Computed values

* O diffusion along the coincidence interface of Mo(110) with Si-terminated 3C-SiC(111), 6:5 coincidence cell, rotation angle 19.5°, SiC strained by 2.3% and 0.2%: DFT (r2SCAN) (remark: this method missed its lab check; an idealized interface) solute segregation energy from the preferred site in bulk molybdenum (negative for binding) -2.40 eV
* a-In-Zn-O (cation ratio In:Zn = 1:1), O atom (bonded to 4 In; 3.45 Å from the defect) at an O vacancy with one H 4.1 Å away (charge -1; as H on metal; the missing O was bonded to 2 In and 2 Zn; the metals nearest to the vacant site are Zn at 1.6 Å, In at 1.8 Å, In at 2.5 Å, In at 3.1 Å and Zn at 3.3 Å): LAK on r2SCAN geometries (remark: such values missed their lab check; a learned potential made the glass; metals trap two of the electrons, and in HSE06 such forms are almost never as stable as charge +1) ¹⁷O C_Q -2.72 MHz
* Ge-Ge scission by HF₂⁻(aq) (Ge model cluster: GeH₂(GeH₃)-GeH₃), 2 additional explicit water molecules, 1 M etchant, direct pathway without adduct formation: ωB97M-V/C-PCM//B3LYP-D4 (remark: this method missed its lab check) relative Gibbs energy of the pre-reactive complex (25 °C, separated reactants as zero) 38.4 kJ/mol, Gibbs energy of the transition state relative to the separated reactants (2 Ge-F bonds form, Ge-Ge breaks and H transfer, 25 °C) 152.9 kJ/mol, Gibbs free energy of the product complex relative to the separated reactants at 25 °C 39.6 kJ/mol
* cubic indium(III) phosphide (F4̄3m), Ta in an interstitial position, at the lowest point of the migration energy curve: hybrid DFT (HSE06) (remark: the same calculation in r2SCAN missed its lab check) Ω_rel for q = +4 with E_F at the valence-band maximum 35.6 Å³, relaxation volume for q = +4, E_F at the CBM 92.4 Å³
* w-aluminium nitride, Be–Ti complex (Be_Al–Ti_Al), charge -1, spin 1/2, about Cs symmetry, nucleus: Ti with 5 N at 1.91 to 2.74 Å, part of the defect and with the most spin: r2SCAN on HSE06 geometries Voronoi atomic spin population ρ 0.850 electrons
* amorphous HfO₂ after 2.5 per nm² O-to-2 Cl replacements on the bare surface, recoil ejection of HfCl from the surface, 19.79 eV recoil along the outward surface normal applied to HfCl as a unit, bridging ligands included, 3 Hf-O, 3 Hf-Cl and 1 Cl-Hf surface bonds, Hf 3.63 Å beneath the topmost atom, 1.19 nm² supercell, T = 0 K, single MD trajectory, fragment taken as the kicked atoms with any ligands carried along, less any that detached: r2SCAN molecular dynamics (remark: may be off, as the trajectory didn't conserve energy well; a learned potential made the glass) vertical rise of the escaping fragment at 13.94 fs 0.57 Å, vertical rise of the escaping fragment at 25.82 fs 1.01 Å, vertical rise of the escaping fragment at 40.99 fs 1.51 Å, vertical rise of the escaping fragment at 58.67 fs 2.01 Å, vertical rise of the escaping fragment at 79.24 fs 2.52 Å, vertical rise of the escaping fragment at 103.26 fs 3.03 Å
* the gas-phase dissociative electron attachment e⁻ + La(NH2)(NMe2)2 → La(NMe2)2⁻ + NH2: B2GP-PLYP-D3(BJ)//ωB97X-D3(BJ) (remark: not checked against measurements) 0 K thermochemical threshold energy 3.36 eV
* solid Au2(C10H17N2)2 (C10H17N2 has SMILES CC1(C)CC2CC(C)(C)[N-]C2=N1), molecular crystal, space group Pbca, 4 formula units per primitive cell: r2SCAN-D4//rev-vdW-DF2 (remark: the same calculation in rev-vdW-DF2 missed its lab check on differences between like compounds; melting and decomposition are ignored; this method overstates metal-organics' vapor pressures, on average over tenfold) log10 of the vapor pressure in Pa at 25 °C -8.9, log10 of the vapor pressure in Pa at 250 °C 2.1, log10 of the vapor pressure in Pa at 300 °C 3.4, log10 of the vapor pressure in Pa at 350 °C 4.4, subl. temp. (VP = 1 mmHg) 524 K
* pristine Si₀.₅Ge₀.₅(100) with buckled dimers in a p(2×2) arrangement, C atom (in C2H6N; bonded to 3 H and N; one of 2 alike) of reacted Sn(NMe2)4 (split into C6H18N3Sn (on Ge and Si) and C2H6N (on Si)), coverage 0.82 × 10¹⁴ cm⁻²: r2SCAN+rVV10 (remark: one random arrangement of the alloy; other products may be lower) d_min(C–H) 1.09 Å, distance from C to its farthest bonded H neighbor 1.10 Å, carbon–nitrogen bond length 1.46 Å, height h above the top non-H atom of the adsorbate-free slab 1.6 Å
* HfB2 (P6/mmm), Si migration by the vacancy mechanism, on Hf's site, paired with a vacancy of Hf: optB86b-vdW on r2SCAN geometries (remark: not checked against measurements; activation energies built on it missed their lab check) E_m in the (001) plane 4.72 eV, upper bound on the 3D migration barrier 8.37 eV, energy of the highest solute–vacancy exchange transition state above the lowest-energy solute–vacancy pair 4.72 eV
* monoclinic gallia, Ca–vacancy complex (Ca_Ga–V_O), most stable geometry for each charge state: hybrid DFT (HSE06) (remark: not checked against measurements) lowest eigenvalue of the elastic dipole tensor in charge state -1, with the Fermi level at the VBM (positive for lattice expansion) 3.6 eV, intermediate principal component of the defect elastic dipole in charge state -1, Fermi energy at the valence-band maximum, positive for a defect that expands the host 9.0 eV, largest eigenvalue of the defect force-dipole tensor at charge -1, with the Fermi level at the valence band edge (positive when the defect expands the lattice) 9.3 eV
* HCHO* → HCO* + H* on EtCp-precovered Ru(0001) (1.9 EtCp/nm²), supercell area of 1.59 nm²: harmonic transition-state theory on RPBE//rev-vdW-DF2 (remark: an adsorbed state may be short-lived) log10 of the reverse reaction rate per site in s⁻¹ at unit coverages and 300 °C 9.9
* organosilicate glass (SiCOH) with CH2 as a quarter of its bridges (modelled as Si32C16O48H32), reaction Si-C + H2S → Si-SH + H-C of one molecule with one Si-C bond, at one 1.85 Å bond picked for a low transition state, with the attacked Si bonded to 2 O and 2 C, and the leaving C to 2 H and 2 Si at angles of 106°, 111° and 114° to the bond: rev-vdW-DF2 on r2SCAN+rVV10 geometries (remark: not checked against measurements; the glass is a bond-switching model) energy of the unreacted molecule adjacent to the bond vs. the isolated molecule and guest-free glass -0.58 eV
* pristine Mo(110) after an uptake of 1.2 Cl atoms nm⁻², recoil ejection of Cl from the surface, topmost Cl, bonded to 3 Mo atoms of the slab, initial velocity along the outward normal, 0.84 nm² supercell, T = 0 K: DFT (r2SCAN) mean length of its Cl-Mo bonds to the surface before the kick 2.56 Å, net atomic charge from Bader analysis of the Cl atom about to be kicked -0.61 e, mean Bader charge on the bonded Mo neighbors before the kick 0.11 e
* Si₂₈B₆P₄O₇₅ model of BPSG with three B and two P for every 14 Si, reaction Si-O + CH3OH → Si-OCH3 + H-O of one molecule with one Si-O bond, after reaction at a typical 1.61 Å bond between the Si under attack (4 O neighbors) and the leaving O (2 Si neighbors, bond angle 137°): r2SCAN+rVV10 (remark: the glass is a bond-switching model) Si(attacked)–O(leaving) distance 4.19 Å, distance between the attacked Si and the O of the molecule 1.62 Å, distance d(O–H) between the molecule's O and the H being transferred 2.89 Å, O···H distance (leaving atom to transferred atom) 0.97 Å
* aqueous cleavage of the Ge-O bond of Ge(GeH3)(OH)2-OGeH3 (a cluster model of germanium's native oxide) by H2O2 (keeping its O-O bond), plus 3 explicit H2O, etchant conc. 1 M, proceeding associatively: B3LYP-D4/C-PCM (remark: this method missed its lab check) Gibbs free energy increase at 25 °C between the two points that define the ωB97M-V barrier 73.5 kJ/mol
* gaseous SrCp2, name: bis(cyclopentadienyl)strontium: G0W0@ωB97X-D3(BJ)//ωB97X-D3(BJ) (remark: not checked against measurements) E_B of occupied level 8 (numbered from the HOMO, degenerate levels grouped) 17.5 eV, E_B of occupied level 9 (numbered from the HOMO, degenerate levels grouped) 21.9 eV, E_B of occupied level 10 (numbered from the HOMO, degenerate levels grouped) 26.2 eV
* zinc-blende ZnSe, In–vacancy complex (In_Zn–V_Se), most stable geometry for each charge state: DD-r2SCAN (remark: not checked against measurements) lowest eigenvalue of the elastic dipole tensor in charge state -1, with the Fermi level at the VBM (positive for lattice expansion) -9.5 eV, intermediate principal component of the defect elastic dipole in charge state -1, Fermi energy at the valence-band maximum, positive for a defect that expands the host -8.3 eV, largest eigenvalue of the defect force-dipole tensor at charge -1, with the Fermi level at the valence band edge (positive when the defect expands the lattice) -1.2 eV
* a-In–Ga–Zn–O with cation ratio In:Ga:Zn = 5:1:3, In atom (bonded to 5 O; to 4 O without the defect; 3.59 Å from the defect) at an O vacancy with one H 3.0 Å away (charge -1; as H on metal; the missing O was bonded to 1 Ga and 2 Zn; the metals nearest to the vacant site are Ga at 1.6 Å, Zn at 1.7 Å, Zn at 2.0 Å, Zn at 3.0 Å and Zn at 3.2 Å): LAK on r2SCAN geometries (remark: such values missed their lab check, which had only other elements; a learned potential made the glass; it may ionize in a larger cell; metals trap two of the electrons, and in HSE06 such forms are almost never as stable as charge +1; the sign means little, as η is near 1) ¹¹⁵In NMR quadrupolar coupling parameter C_Q 268 MHz
* hydrogen interstitial defect in a-In-W-O, In/W = 14/1, avg. over sites: HISS + transition-state theory with r2SCAN prefactors (remark: a learned potential made the glass; not checked against measurements; in r2SCAN it would probably ionise first at most sites) log10 rate constant (s⁻¹) at 100 °C for M–H → M′–H transfer over the lowest barrier, q = -1 -0.4, log10 rate constant (s⁻¹) at 250 °C for M–H → M′–H transfer over the lowest barrier, q = -1 3.5, log10 rate constant (s⁻¹) at 400 °C for M–H → M′–H transfer over the lowest barrier, q = -1 5.6
* wurtzite gallium(III) nitride (P6₃mc), B–Cd complex (B_Ga–Cd_Ga), charge -1, C1 symmetry, local vibrational mode: the 3rd highest of 7: HSE06 at r2SCAN's lattice (remark: may lie within the host's longitudinal optical band) harmonic wavenumber 769 cm^-1
* FeAl (Pm-3m), in shear on (112) along [-1-11], other stresses relaxed: RPBE shear force per unit deformed area at 1.4% shear strain 1.07 GPa, shear force per unit deformed area at 3.5% shear strain 2.61 GPa, shear force per unit deformed area at 7% shear strain 4.96 GPa
* Se-substituted N dangling bond (three Ga back-bonds) near the Si₃N₄/polar GaN interface, 1.1 Å from the Si₃N₄/N-face GaN(0001̄) interface (interface 2), on the GaN side: TASK (remark: one site in one model; a metastable level in HSE06; the carrier is trapped on other atoms nearby; the same calculation in HSE06 missed its lab check) defect transition level (+1/0) above E_V of GaN 0.73 eV
* a-Ga-Zn-O (cation ratio Ga:Zn = 5:1), O atom (neighbours Ga at 1.81 Å (which has 4 O), Ga at 1.83 Å (4 O), Ga at 2.23 Å (5 O)), non-defective cell, melt-quench realization 6, spectrum broadened by 1 eV, photon energies calibrated using the experimental ZnO peak: r2SCAN with a full core hole (remark: such values missed their lab check; a learned potential made the glass) O K-edge absorption onset at a cross section of 0.25 Mb 532.18 eV, absorption-weighted mean photon energy ⟨E⟩ at the O K edge from 528 to 548 eV 538.55 eV, 1st peak energy in O K-XANES (of 3 peaks) 534.2 eV, position of the 2nd of 3 oxygen K-edge absorption peaks 536.3 eV, hν at O K-edge XAS peak 3 of 3 538.2 eV